{"formula": "the first intermediate in the aqueous cleavage of the Si-N bond of Si(NH2)3-NH2 (a cluster model of silicon nitride) by OH⁻", "case": "3 further explicit waters, etchant at 1 mol/L, associative path; at this point: adduct", "xc": "ωB97M-V/SMD//B3LYP-D4", "Wiberg bond index of the Si–N bond to the leaving group": 0.68, "IAO charge on the central Si atom [e]": 1.70, "leaving-nitrogen IAO charge [e]": -1.00, "WBI of the newly formed Si–O bond": 0.51}
{"formula": "second transition state in the aqueous cleavage of the Si-N bond of Si(OH)F2-NHSiH3 (a cluster model of silicon nitride) by F⁻", "case": "3 further explicit waters, etchant at 1 mol/L, associative path; at this point: 2 H transfers", "xc": "ωB97M-V/SMD//B3LYP-D4", "Wiberg bond index of the Si–N bond to the leaving group": 0.59, "IAO charge on the central Si atom [e]": 1.92, "leaving-nitrogen IAO charge [e]": -1.09}